Calculated properties

CH3N(CH3)CH2CN(CH3)CH3/Co(0001) / rev-vdW-DF2 / minimum bond length from adsorbed-species nitrogen to surface cobalt 2.06 Å / minimum bond length from adsorbed-species carbon to surface cobalt 1.95 Å / maximum C-N bond length within the adsorbate 1.49 Å / C-C bond length of the adsorbed species 1.53 Å